DFT results

formula; case; functional; remark; stable charge across the gap of 4H-SiC [e]
Si dangling bond (backed by three C) with added OH near the interface of nitrided SiO2 on the polar faces of 4H-SiC; 0.7 Å into the 4H-SiC from interface 1, the Si face, (0001), of 4H-SiC against nitrided SiO2; DFT (r2SCAN); "one site in one model; shallow levels aren't counted; a lower structure may be missing; its depth differs with its charge"; 0.00